{"compound": "diamond-cubic Ge", "space_group": "Fd-3m", "system": "substitutional Ga atom complexed with a substitutional N atom (Ga_Ge–N_Ge), C_3v configuration in the 0 charge state, lattice constants fixed at measured values", "method": "PBEsol", "mean bond length d_N–Ge from the defect N to its 3 nearest Ge atoms (64-atom host supercell, 1×1×1 k-mesh) [Å]": 2.090}